First-principles data

Within r²SCAN+D3(BJ), a sheet of CdCl2 in R-3m (2 layers) is found to have an average electron effective mass of 0.41 m0. Within PBE+D3(BJ), MgCd2Cl6 in P-31m is found to have an average electron effective mass of 0.40 m0. Within r2SCAN, orthorhombic Ca2HfS6Zr in Pmc21, No. 26 is found to have an average electron effective mass of 0.52 m0. Within LDA, a sheet of W2SSe2Te in Cm (1 layer) is found to have an average electron effective mass of 0.45 m0. Within PBE+D3(BJ), a sheet of Mg4H2O5 in P-3m1 (1 layer) is found to have an average electron effective mass of 0.85 m0. Within PBE, rhombohedral Al3As3In2P2 in R3m, No. 160 (remark: doubtful) is found to have an average electron effective mass of 0.37 m0. Within PBEsol, orthorhombic AlAs3GaIn in Imm2, No. 44 is found to have an average electron effective mass of 0.04 m0. monoclinic Br11Cs4HfIZr in Cm, No. 8 was studied in r2SCAN (remark: doubtful), where its average electron effective mass equals 1.99 m0.